At the r²SCAN level, Ba3In2MoO9 (Immm) shows a Mo 4d PDOS per atom integrated over occupied states of 3.4, a DOS-weighted average of E − E_VBM over occupied Mo 4d states of -4.73 eV, an O 2p PDOS per atom integrated over occupied states of 5.1 and a DOS-weighted average of E − E_VBM over occupied O 2p states of -2.24 eV.
At the r²SCAN level, LaMgAu2Ga (I-4m2, no. 119) shows a wavelength of the dip in reflectivity of 480 nm and a dip reflectivity R_dip of 46 %.
According to r²SCAN, Ti4GeAs7 (Pm, no. 6) has an ωp of 2.48 eV, a √⟨v_F²⟩ of 3.94 ×10⁵ m/s, an electrical resistivity times electron MFP of 33.2 ×10⁻¹⁶ Ω m², a minimum unscreened plasma frequency of 0.99 eV, a highest plasma frequency ωp in any direction of 3.23 eV and a product of bulk resistivity and mean free path (ρ0λ) along the optimal axis of 20.2 ×10⁻¹⁶ Ω m².
According to r²SCAN+rVV10, MnZr4Te8 (C2/m, no. 12) has a maximum spin moment within an atomic sphere of 4.17 Bohr magnetons.
According to r²SCAN, VRh6Ir2 (C2/m, no. 12) has a R at λ = 450 nm of 74 %, a R at λ = 550 nm of 75 %, a R at λ = 633 nm of 75 % and a R at λ = 650 nm of 76 %.
According to r²SCAN, V5As3 (I4/mcm) (remark: metallic, and in good metals electrons carry most of the heat) has a bulk modulus divided by modulus of rigidity of 1.28, a longitudinal sound velocity of 5.75 km s⁻¹, a S-wave velocity VS of 3.56 km s⁻¹, a mean acoustic wave velocity of 3.93 km s⁻¹, a Debye temperature of 487 K and a minimum phonon thermal conductivity of 1.2 W/m·K.
At the r²SCAN level, Sr2IrPt3As4 (P-4m2, no. 115) shows a N(EF) of 0.66 per eV per atom.
At the r²SCAN level, Ba8SrPd4 (C2/m, no. 12) (remark: metallic, and in good metals electrons carry most of the heat) shows a bulk modulus divided by modulus of rigidity of 2.14, a longitudinal sound velocity of 2.40 km s⁻¹, a S-wave velocity VS of 1.29 km s⁻¹, a mean acoustic wave velocity of 1.44 km s⁻¹, a Debye temperature of 119 K and a minimum phonon thermal conductivity of 0.21 W/m·K.